formula & space group & measured & theory & remark & highest Γ-point phonon frequency [cm-1] \\
\hline
YNbO₄ & P4̄m2 & YNbO4 (M fergusonite (monoclinic), C2/c): highest zone-centre phonon 815 cm⁻¹ (powder, Raman-active modes only, Raman spectroscopy) & GGA-PBEsol & without LO-TO splitting & 648 \\
Mg₁₄AgSb & P6̄m2 & - & SevenNet-l3i5 (machine-learned potential) & without LO-TO splitting & 220 \\